| Compound | Symmetry | System | Method | Remark | Result |
|---|---|---|---|---|---|
| barium monoselenide | Fm3̄m, no. 225 | on the lattice of BaS | r2SCAN | - | average distance from each atom to its closest neighbor 3.211 Å; average distance from the Se site to its 6 nearest neighbors 3.211 Å |
| W₂V₂Se₇Te | P3m1, no. 156 | - | LDA | doubtful: the smearing may have much effect on the result | total magnetic moment per atom 0.1 Bohr magnetons per atom |
| MoNbSe₄ | Cm, no. 8 | -0.75% uniaxial strain along [100] | rev-vdW-DF2 | - | cell volume per atom 21 Å^3/atom |
| Zn₅Ag₅Sr₂ | P6mm, no. 183 | - | PW91 | doubtful: it includes the strain energy of another functional's geometry | ΔHf -0.2 eV atom⁻¹ |
| Rb4GaVF12 | P-3m1 | +1.5% uniaxial strain along [0001] | PBEsol | doubtful | ε(0) 7 |
| Sn₂Ni₂Cu₃Ag | Amm2, no. 38 | +3% biaxial strain in the (010) plane, other dimensions held | PBE | - | mean density of states in a window of roughly ±0.2 eV centred on EF 0.494 states/eV per atom; strain-induced change in total energy 19.45 meV/atom; average in-plane stress (tensile positive) 6.696 GPa |
| Hf₂LaKO₆ | Amm2, no. 38 | at 8 GPa, started as Cm | PBE | doubtful: it includes the strain energy of another functional's geometry | ΔH relative to Amm2 0.020 meV/atom |
| W₂NbTa | F4̄3m, no. 216 | - | PET-OMAD-S (machine-learned potential) | - | cell volume per atom 17 Å^3/atom |